Simulation summary

Within r2SCAN meta-GGA, TiTa3C in P21/m is found to have a ΔE vs. competing phases of 37 meV atom⁻¹, an atomization energy per atom of 7.64 eV per atom and a density of states at the Fermi energy of 0.78 per eV per atom.